DFT results

half-Heusler PdSbSc (F-43m), antimony-site tellurium (Te_Sb)
functional: DD-RSH-CAM
remark: further charges may be stable
ε(0/+1) − E_v: 0.28 eV
E_c − ε(0/+1): 0.03 eV

low quartz (O2Si), silicon-site carbon next to an interstitial lithium atom (C_Si–Li_i)
functional: PBE0
remark: C_Si–Li_i can rearrange into a lower defect
E_bind for C_Si× + Li_i• ⇌ (C_Si-Li_i)• (positive if bound): 0.16 eV

Ba2ScO3F (I4mm), Cr on Sc's site
functional: r2SCAN with HSE06 band edges
ε(+2/+3) − E_v: 0.84 eV
E_c − ε(+2/+3): 4.20 eV
ε(+1/+2) − E_v: 1.49 eV
E_c − ε(+1/+2): 3.54 eV
ε(0/+1) − E_v: 2.10 eV
E_c − ε(0/+1): 2.94 eV

β-Ga2O3 (C2/m), gallium-site vacancy (V_Ga)
functional: r²SCAN
remark: the host may rearrange around v_Ga(-2); v_Ga can rearrange into a lower defect
ε(-2/-1) − E_v: 1.30 eV
ε(-3/-2) − E_v: 1.25 eV

As2LaO8Y (I-4), (101) surface, outermost layer La, subsurface O, from the bulk band edges
functional: HSE06
E_vac − E_CBM: 0.07 eV

SrLaAsSe (R3m), Se vacancy
functional: DD-RSH-CAM
remark: further charges may be stable
ε(+1/+2) − E_v: 0.93 eV
E_c − ε(+1/+2): 0.54 eV

zinc-blende AlAs (F-43m), C on As's site next to a vacancy of Al
functional: HSE06
remark: C_As–v_Al can rearrange into a lower defect; another spin is within 0.1 eV
M_tot (q = -1): 3 Bohr magnetons
M_tot (q = -2): 2 Bohr magnetons

Nb4O15Sr5 (P-3c1), (10-10) surface, outermost layer O, subsurface Sr2NbO2, from the bulk band edges
functional: r²SCAN
E_vac − E_VBM: 6.18 eV